* Mo2SbS2 (P21/m): HSE06 theoretical SOC-corrected band gap 0.00 eV